DFT results

With SevenNet-l3i5 (machine-learned potential), we obtain for chlorine-site bromine (site 4 of 4) in CuLi₃Cl₄ (space group No. 160) (1 out of 16) a substitution energy of 0.46 eV.
Calculations on zinc-site arsenic in ZnN₆ (space group No. 5) (1 out of 4) with GGA-PBEsol yield a substitution energy of 2.98 eV.
With GAM, we obtain for Zn substituting for V in scheelite-type ScVO4 (space group I41/a) (1 in 4) (remark: doubtful: it includes the strain energy of another functional's geometry) a substitution energy of 7.75 eV.
With r²SCAN, we obtain for yttrium-site hafnium in Ru₅Zr₄Y (space group No. 123) (1 out of 4) a substitution energy of -0.61 eV.